[r2SCAN+D3(BJ)-ATM] W2Rh9Zn (P4/mmm), Ga_Zn defect, 1 in 4: density of states within about 0.4 eV of the Fermi level = 0.687 states/eV per atom
[r2SCAN+SOC] rock-salt ScP (Fm-3m), Te substituting for P, 1 in 27: density of states within about 0.4 eV of the Fermi level = 0.119 states/eV per atom
[r2SCAN+SOC] Pt2In3 (P-3m1), As_Pt defect, 1 in 12: density of states within about 0.4 eV of the Fermi level = 0.248 states/eV per atom
[DFT (r2SCAN)] Sc3C2 (R-3c), Hf_Sc defect, 1 in 18 (remark: doubtful: the cells may differ in a second way, such as a distortion that only some of them made, so their differences needn't come from the stated change): density of states within about 0.4 eV of the Fermi level = 0.592 states/eV per atom
[AM05+U] NiAl2O4 (nickel aluminate) (I41/amd), Na_Ni defect, 1 in 4 (remark: doubtful: the cells may be in different spin or electronic states, so their differences needn't come from the stated change): density of states within about 0.4 eV of the Fermi level = 0.230 states/eV per atom
[HISS] Y6PtIn2 (P-62m), V_In⁰ defect, 27-atom cell: density of states within about 0.4 eV of the Fermi level = 0.987 states/eV per atom
[MS0] Co2PdSi2 (P4/mbm): density of states within about 0.4 eV of the Fermi level = 0.511 states/eV per atom
[optPBE-vdW] Ge5SnSiC (Cm): density of states within about 0.4 eV of the Fermi level = 0.155 states/eV per atom
[DFT (r2SCAN)] hcp hafnium (P63/mmc), Hf_i⁰ defect, 36-atom cell: density of states within about 0.4 eV of the Fermi level = 0.817 states/eV per atom
[r2SCAN+SOC] TiTaAl4 (I-4m2): density of states within about 0.4 eV of the Fermi level = 0.455 states/eV per atom
[r2SCAN+rVV10] Mg7Sc (I4/mmm): density of states within about 0.4 eV of the Fermi level = 0.508 states/eV per atom
[DFT-PBEsol] Pt2CuAl (P4/mmm), In_Pt defect, 1 in 16: density of states within about 0.4 eV of the Fermi level = 0.241 states/eV per atom
[DFT-PBEsol] Ca2AuGa (Fm-3m), Si_Ga defect, 1 in 8: density of states within about 0.4 eV of the Fermi level = 0.570 states/eV per atom
[DFT (r2SCAN)] Ti3Sn (Pm-3m), Au substituting for Sn, 1 in 8: density of states within about 0.4 eV of the Fermi level = 1.312 states/eV per atom
[LAK] Sc2IrCrO8 (Cmmm): density of states within about 0.4 eV of the Fermi level = 0.278 states/eV per atom, spin polarisation near the Fermi level = 67.72 %, largest spin moment on one atom = 1.696 μB
[DFT-PBEsol] Ti4TaAl5 (P4/mmm), In_Al defect (site 2 of 3), 1 in 20: density of states within about 0.4 eV of the Fermi level = 0.800 states/eV per atom
[MS-PBEl] Ag3CuAl3 (I4mm): density of states within about 0.4 eV of the Fermi level = 0.275 states/eV per atom
[rVV10] Mo3SnS7Te (P3m1): density of states within about 0.4 eV of the Fermi level = 0.120 states/eV per atom, shear modulus (Hill average) = 24.05 GPa, Young's modulus (Hill average) = 62.39 GPa, elastic constant C11 = 169.7 GPa, elastic constant C12 = 51.30 GPa, elastic constant C13 = 12.41 GPa
[OFR2] Co20Al3B6 (Fm-3m), O substituting for B, 1 in 6: density of states within about 0.4 eV of the Fermi level = 0.954 states/eV per atom, spin polarisation near the Fermi level = -46.26 %, net spin moment of the cell = 20.92 μB, largest spin moment on one atom = 1.511 μB
[DFT (r2SCAN)] TaSi2C3 (Cm), Sc_Ta defect (site 2 of 2), 1 in 6: density of states within about 0.4 eV of the Fermi level = 0.198 states/eV per atom
[DFT (LDA)] Ga3BNAs3 (P1), Ga_As⁰ defect (next to 4 Ga), 32-atom cell: density of states within about 0.4 eV of the Fermi level = 0.147 states/eV per atom
[r2SCAN+rVV10] In3Se4 (R-3m), Ag_In defect (3-fold site), 1 in 12: density of states within about 0.4 eV of the Fermi level = 0.160 states/eV per atom
[r2SCAN+D3(BJ)] Hf3TiVN5 (R3m), neutral V vacancy, 40-atom cell: density of states within about 0.4 eV of the Fermi level = 0.378 states/eV per atom
[rMS-RPBEl] UAsTe (P4/nmm): density of states within about 0.4 eV of the Fermi level = 1.901 states/eV per atom, spin polarisation near the Fermi level = 84.83 %, largest spin moment on one atom = 2.241 μB; vs expt.: UAsTe (I4/mmm): ordered moment 1.29 μB (for U, neutron diffraction)